Calculations on the Pt-Hg-In compound Pt6HgIn5 [#187] with r2SCAN+rVV10 yield a max. eigenvalue of the ωp tensor of 8.08 eV and a ħω_p,max − ħω_p,min of 5.33 eV.
Calculations on the Cs-In-Bi compound CsIn2Bi2 [#139] with r2SCAN+rVV10 yield a max. eigenvalue of the ωp tensor of 4.17 eV and a ħω_p,max − ħω_p,min of 3.20 eV.